Simulation summary

DFT (r2SCAN) predicts that Tl$_2$Rh$_5$O$_{10}$ [P2$_1$/m] has a shear modulus of 26 GPa and an elastic modulus of 69 GPa.
DFT (r2SCAN) predicts that Ru2GaAs [P21] has a shear modulus of 82 GPa and an elastic modulus of 213 GPa.
r2SCAN+rVV10 gives CdSn$_4$Te$_5$ [Immm] a shear modulus of 26 GPa and an elastic modulus of 66 GPa.
DFT (r2SCAN) predicts that AgCu$_2$TaTe$_4$ [P$\bar{4}$2m] has a shear modulus of 17 GPa and an elastic modulus of 43 GPa.
DFT (r2SCAN) predicts that Mg$_{21}$Ta$_{10}$N$_{30}$ [Cm] has a shear modulus of 115 GPa and an elastic modulus of 287 GPa.
DFT (r2SCAN) gives Mn$_2$TiN$_3$ [P$\bar{3}$m1] a shear modulus of 113 GPa and an elastic modulus of 284 GPa.
DFT (r2SCAN) gives ScMo$_3$B$_8$ [Fmmm] a shear modulus of 199 GPa and an elastic modulus of 485 GPa.
r2SCAN+rVV10 gives CrWO6 [P21/c] a shear modulus of 21 GPa and an elastic modulus of 53 GPa.
DFT (r2SCAN) predicts that Li$_2$Cu$_2$HgZnSnSiS$_8$ [P2] has a shear modulus of 24 GPa and an elastic modulus of 63 GPa.
r2SCAN+rVV10 predicts that LiAl3P2Te2 [P-4m2] has a shear modulus of 23 GPa and an elastic modulus of 60 GPa.
DFT (r2SCAN) predicts that Fe$_3$Co$_7$ [R$\bar{3}$m] has a shear modulus of 104 GPa and an elastic modulus of 265 GPa.
DFT (r2SCAN) predicts that HfSeS [P$\bar{3}$m1] has a shear modulus of 19 GPa and an elastic modulus of 46 GPa.
DFT (r2SCAN) predicts that beta-Ga$_2$O$_3$ has a shear modulus of 80 GPa and an elastic modulus of 208 GPa. In the lab, it shows a shear modulus of 88 GPa (β, Voigt average from measured single-crystal stiffnesses) and a Young's modulus of 228 GPa (β, 298 K, Voigt average of measured single-crystal stiffnesses).
r2SCAN+rVV10 gives BC$_2$N [R3m] a shear modulus of 463 GPa and an elastic modulus of 1010 GPa. In experiments on BC2N (cubic (c-BC2N)), the shear modulus is 238 GPa (polycrystal, nanostructure, nanocrystalline, Brillouin scattering).
r2SCAN+U predicts that VAsO$_5$ [P2$_1$2$_1$2$_1$] has a shear modulus of 61 GPa and an elastic modulus of 150 GPa.
DFT (r2SCAN) predicts that Ba$_3$CaTi$_4$O$_{12}$ [Im$\bar{3}$m] has a shear modulus of 112 GPa and an elastic modulus of 279 GPa.